crystal  case  theory  remark  E_t − E_V (+2/0, m-HfO2) [eV]
an O vacancy near the interface of monoclinic HfO2(001) on amorphous SiO2  6.2 Å into the amorphous SiO2 from interface 1  DFT-r2SCAN  one site in one model; includes a wider rearrangement of the stack; the same calculation in HSE06 missed its lab check  1.45